Simulation summary

compound; case; theory; remark; result
the reaction CHCCH* → CHC* + CH* on Rh(100); -; harmonic transition-state theory on r²SCAN+rVV10//rev-vdW-DF2; the same calculation in rev-vdW-DF2 missed its lab check on barriers; "lg(k_fwd/s⁻¹) at 200 °C 4.3; lg(k_fwd/s⁻¹) at 300 °C 5.8; lg(k_fwd/s⁻¹) at 400 °C 6.9; log₁₀(k_−1/s⁻¹), reverse step, per site with θ = 1 for each reacting adsorbate, T = 300 °C -2.5"
the reaction Ir(C2H4)2(acac)* → Ir(CH3C(O)CC(CH3)O)(C2H4)2* + H* on Ir(211) precovered with 7.7 NH per nm²; 1.82 nm² cell, acac: acetylacetonate; harmonic transition-state theory on r²SCAN+rVV10//rev-vdW-DF2; "the same calculation in rev-vdW-DF2 missed its lab check on clean surfaces' barriers; the barrier may be far too high, as the path may not begin at the reactant's lowest pose; may be too fast, as any rise to the separated fragments isn't counted"; "lg(k_fwd/s⁻¹) at 200 °C -2.8; lg(k_fwd/s⁻¹) at 300 °C -0.3; lg(k_fwd/s⁻¹) at 400 °C 1.5; log10 γ (reaction probability per gas-phase collision with the surface, no blocking by the layer, 300 °C) -3.8"
reaction TiCpCl3* → Ti(cyclo[CCHCHCHCH])Cl3* + H* on Al-terminated γ-TiAl(110) precovered with 17.5 Al per nm²; surface cell area 1.37 nm²; harmonic transition-state theory on RPBE//rev-vdW-DF2; "an adsorbed state may be short-lived; the barrier may be too low, as DFT didn't follow the whole path; the saddle is mainly another motion than the bond's breaking; may be too fast, as any rise to the separated fragments isn't counted"; "lg(k_fwd/s⁻¹) at 200 °C 0.1; lg(k_fwd/s⁻¹) at 300 °C 2.2; lg(k_fwd/s⁻¹) at 400 °C 3.7"
reaction H2* + Cl* → HCl* + H* on Ni-terminated δ-Ni2Si(100) (axes b < a < c) precovered with 5.7 Cl per nm²; surface cell area 1.05 nm²; harmonic transition-state theory on optB88-vdW//rev-vdW-DF2; the same calculation in rev-vdW-DF2 missed its lab check on clean surfaces' barriers; "base-10 logarithm of the per-site forward rate constant in s⁻¹ at 200 °C and unit coverages 2.2; base-10 logarithm of the per-site forward rate constant in s⁻¹ at 300 °C and unit coverages 4.0; base-10 logarithm of the per-site forward rate constant in s⁻¹ at 400 °C and unit coverages 5.3"
the reaction Cu(Cp)* → Cu* + (Cp)* on Al/Cu-terminated η2-CuAl(001) (axes b < c < a); -; harmonic transition-state theory on rev-vdW-DF2; this method missed its lab check on barriers; "lg(k_fwd/s⁻¹) at 200 °C 7.4; lg(k_fwd/s⁻¹) at 300 °C 8.2; lg(k_fwd/s⁻¹) at 400 °C 8.8; log₁₀(k_−1/s⁻¹), reverse step, per site with θ = 1 for each reacting adsorbate, T = 300 °C 9.2"
reaction Al(N(CH3)2)Cl* → Al(N(CH3)2)* + Cl* on Al/Cu-terminated θ-CuAl2(101); -; harmonic transition-state theory on r²SCAN+rVV10//rev-vdW-DF2; the same calculation in rev-vdW-DF2 missed its lab check on barriers; "lg(k_fwd/s⁻¹) at 200 °C 3.8; lg(k_fwd/s⁻¹) at 300 °C 5.4; lg(k_fwd/s⁻¹) at 400 °C 6.5; log₁₀(k_−1/s⁻¹), reverse step, per site with θ = 1 for each reacting adsorbate, T = 300 °C 6.3"
AlH(CH3)2Cl* dissociation to AlH(CH3)Cl* + CH3* on Ni2Al3(10-11)-Al; -; harmonic transition-state theory on optB88-vdW//rev-vdW-DF2; the same calculation in rev-vdW-DF2 missed its lab check on barriers; "lg(k_fwd/s⁻¹) at 200 °C 7.8; lg(k_fwd/s⁻¹) at 300 °C 8.5; lg(k_fwd/s⁻¹) at 400 °C 9.0; log₁₀(k_−1/s⁻¹), reverse step, per site with θ = 1 for each reacting adsorbate, T = 300 °C 3.9"
step RuCl2(CO)3* → RuCl(CO)3* + Cl* on Si-precovered CsCl-type RuSi(110) (Ru/Si termination, 14.4 Si nm⁻²); surface cell area 0.97 nm²; harmonic transition-state theory on RPBE//rev-vdW-DF2; "the surface itself rearranges; may be too fast, as any rise to the separated fragments isn't counted"; "lg(k_fwd/s⁻¹) at 200 °C 7.2; lg(k_fwd/s⁻¹) at 300 °C 8.2; lg(k_fwd/s⁻¹) at 400 °C 8.9; log10 of the reactive sticking coefficient at 300 °C -0.9"
reaction SiH3CH3* → CH3* + SiH3* on Si-terminated NbSi2(10-12) precovered with 7.8 CH3 per nm²; surface cell area 1.53 nm²; harmonic transition-state theory on rev-vdW-DF2; "this method missed its lab check on clean surfaces' barriers; the surface itself rearranges; the barrier may be far too high, as the path may not begin at the reactant's lowest pose; the layer rearranges into a higher form than its reference, and a lower one may exist; may include a further rebuilding of the surface; only an estimate, as no saddle converged"; "lg(k_fwd/s⁻¹) at 200 °C -4.7; lg(k_fwd/s⁻¹) at 300 °C -2.1; lg(k_fwd/s⁻¹) at 400 °C -0.4"
the reaction WCl5* → WCl4* + Cl* on Si-terminated tetragonal WSi2(112) precovered with 4.8 CH3 per nm²; 1.24 nm² cell; harmonic transition-state theory on rev-vdW-DF2; "this method missed its lab check on clean surfaces' barriers; an adsorbed state may be short-lived; the surface itself rearranges; the layer rearranges into a higher form than its reference, and a lower one may exist; getting through the layer probably has a higher barrier; may be too fast, as any rise to the separated fragments isn't counted"; "lg(k_fwd/s⁻¹) at 200 °C 3.3; lg(k_fwd/s⁻¹) at 300 °C 4.8; lg(k_fwd/s⁻¹) at 400 °C 5.9"
the reaction Hf(MeCp)2(CH3)* → Hf(MeCp)(CH3)* + (MeCp)* on Si-terminated HfSi(210) (axes b < c < a); -; harmonic transition-state theory on optB88-vdW//rev-vdW-DF2; the same calculation in rev-vdW-DF2 missed its lab check on barriers; "lg(k_fwd/s⁻¹) at 200 °C 9.6; lg(k_fwd/s⁻¹) at 300 °C 10.2; lg(k_fwd/s⁻¹) at 400 °C 10.6; log₁₀(k_−1/s⁻¹), reverse step, per site with θ = 1 for each reacting adsorbate, T = 300 °C 6.0"
the reaction Ru(C2H5)Cp(CO)2* → Ru(cyclo[CCHCHCHCH])(C2H5)(CO)2* + H* on Ru(10-15) precovered with 1.8 (Cp) per nm²; 1.69 nm² cell; harmonic transition-state theory on rev-vdW-DF2; "this method missed its lab check on clean surfaces' barriers; may be too fast, as any rise to the separated fragments isn't counted"; "lg(k_fwd/s⁻¹) at 200 °C 10.8; lg(k_fwd/s⁻¹) at 300 °C 10.9; lg(k_fwd/s⁻¹) at 400 °C 11.0; log10 γ (reaction probability per gas-phase collision with the surface, no blocking by the layer, 300 °C) 0.0"
reaction Mo((CH3)3CN)2Cl2* → Mo((CH3)3CN)2Cl* + Cl* on Mo(110) precovered with 5.7 CH3 per nm²; surface cell area 1.75 nm²; harmonic transition-state theory on rev-vdW-DF2; "this method missed its lab check on clean surfaces' barriers; a ligand has nearly left the adsorbed molecule; the saddle has no imaginary mode on a rigid slab; may be too fast, as any rise to the separated fragments isn't counted"; "lg(k_fwd/s⁻¹) at 200 °C 10.0; lg(k_fwd/s⁻¹) at 300 °C 10.4; lg(k_fwd/s⁻¹) at 400 °C 10.7"
splitting of SiF2CH3* into co-products CH3* and SiF2* on the (111) face of platinum; -; harmonic transition-state theory on rev-vdW-DF2; this method missed its lab check on barriers; "lg(k_fwd/s⁻¹) at 200 °C 7.3; lg(k_fwd/s⁻¹) at 300 °C 8.2; lg(k_fwd/s⁻¹) at 400 °C 8.8; log₁₀(k_−1/s⁻¹), reverse step, per site with θ = 1 for each reacting adsorbate, T = 300 °C 4.3"
surface reaction ZrI4* + AlI2* → AlI3* + ZrI3* on Al-terminated D0_23-ZrAl3(110); -; harmonic transition-state theory on r²SCAN+rVV10//rev-vdW-DF2; "the same calculation in rev-vdW-DF2 missed its lab check on barriers; only an estimate, as no saddle converged; further bonds break past the saddle"; "base-10 logarithm of the per-site forward rate constant in s⁻¹ at 200 °C and unit coverages 6.8; base-10 logarithm of the per-site forward rate constant in s⁻¹ at 300 °C and unit coverages 7.8; base-10 logarithm of the per-site forward rate constant in s⁻¹ at 400 °C and unit coverages 8.6; log₁₀(k_−1/s⁻¹), reverse step, per site with θ = 1 for each reacting adsorbate, T = 300 °C 10.9"
the reaction CoH(PF3)4* → Co(PF3)4* + H* on Co/Si-terminated CoSi(100) precovered with 12.8 Si per nm²; 1.56 nm² cell; harmonic transition-state theory on RPBE//rev-vdW-DF2; "no saddle was found on the path; the reactant is unbound in this method, so this means little"; "lg(k_fwd/s⁻¹) at 200 °C 7.2; lg(k_fwd/s⁻¹) at 300 °C 8.4; lg(k_fwd/s⁻¹) at 400 °C 9.2"